Calculated properties

Formula	System	Functional	Remark	Result
Pca2_1 ZrO₂ (011) slab in vacuum (8 cation layers)	38 Å² surface cell with 1 × (3 O removed, 2 N substituted in) on each side, polar along [001]	r2SCAN+rVV10	not checked against measurements; it may have no barrier to the lower form; only metastable	effective coordination number in cation layer 7 (counted from the polarization's positive face) 6.2; effective coordination number in cation layer 8 (counted from the polarization's positive face) 4.8
slab model of the monoclinic Hf₀.₅Zr₀.₅O₂ (1̄01) surface (P21/c, free-standing, 16 cation layers)	alternating Hf/Zr atomic layers, clean surfaces	r2SCAN+rVV10	not checked against measurements	effective coordination number in cation layer 7 (counted from the surface, mean of both faces) 6.8; effective coordination number in cation layer 8 (counted from the surface, mean of both faces) 6.8
a free-standing (011) film of 16 cation layers cut from monoclinic (P21/c) HfO2	bare	r2SCAN+rVV10	not checked against measurements	effective coordination number in cation layer 7 (counted from the surface, mean of both faces) 6.8; effective coordination number in cation layer 8 (counted from the surface, mean of both faces) 6.8